Simulation summary

Task: estimate the r2SCAN+SOC result for a neutral Ta-on-W antisite in Ta2WSi2 (space group P4/mbm) (30-atom cell).
Answer: density of states within about 0.4 eV of the Fermi energy 0.503 states/eV per atom

Q: What does WC give for a germanium substitutional on indium in Hf1 In2 Pd1 (space group P4/mmm) (1-in-16 replacement)?
A: The density of states within about 0.4 eV of the Fermi energy is 0.414 states/eV per atom.

Q: What does r2SCAN give for Co4 Ga6 Sc1 Ti1 (space group Amm2) (remark: doubtful: the average over energy may be far from the value at the Fermi level itself, and can even change the other way)?
A: The density of states within about 0.4 eV of the Fermi energy is 0.584 states/eV per atom.

Task: estimate the HSE06 result for an oxygen substitutional on nitrogen (site 2 of 3) in C3 N3 Ti4 V2 (space group P3m1) (16.7% O doping).
Answer: density of states within about 0.4 eV of the Fermi energy 0.325 states/eV per atom